Simulation summary

| formula | space group | experiment | theory | ΔE$_{f}$ [eV/atom] |
|---|---|---|---|---|
| K$_{3}$Bi$_{2}$B$_{3}$O$_{9}$ | P2$_{1}$/c | - | r²SCANh | -2.1 |
| rutile TaO2 | P42/mnm | - | DFT-r2SCAN | -2.8 |
| Cd$_{3}$SeS$_{2}$ | Imm2 | - | DFT-r2SCAN | -0.8 |
| K2NiF4-type AlNdCaO$_{4}$ | I4mm | - | r²SCAN+rVV10 | -3.5 |
| Al$_{3}$Ni$_{4}$Ge | R$\bar{3}$m | - | DFT-r2SCAN | -0.5 |
| Bi3In3Se8 | R-3m | - | r²SCAN+rVV10 | -0.5 |
| AgCuHgSnTe4 | I-4 | - | DFT-r2SCAN | -0.2 |
| Cu$_{2}$Ac$_{3}$Ge$_{4}$ | C2/m | - | DFT-r2SCAN | -0.7 |
| rock-salt HfB | Fm-3m | HfB (phase not stated): formation enthalpy -47 kcal/mol (298 K) | DFT-r2SCAN | -0.5 |
| AlTaHfC | P$\bar{6}$m2 | - | DFT-r2SCAN | -0.7 |
| ZnBaSbH | P4/nmm | - | r²SCAN+rVV10 | -0.7 |
| LaTl2Bi2 | Cmcm | - | r²SCAN+rVV10 | -0.5 |